Simulation summary

At the r2SCAN level, ordered AgAlTe1.5Se0.5 [#5] (element: Al) shows a mean Al 2p3/2 core-level shift due to screening of 0.63 eV.